{"compound": "(101)-oriented alpha-cristobalite SiO2 with 4.9 Q3 Si-OH surface sites per nm²", "system": "band of the symmetric C-H stretch of CH3 bonded to Si (2 modes per cell) at the reacting site after the step O-H* + SiMe3(NEt2) → O-SiMe2(NEt2)* + CH4, 1.6 nm² cell", "method": "r²SCAN+rVV10", "remark": "not checked against measurements; the product may have lower forms", "absolute IR intensity A per cell (E-field perpendicular to the surface) [km/mol]": 8.3}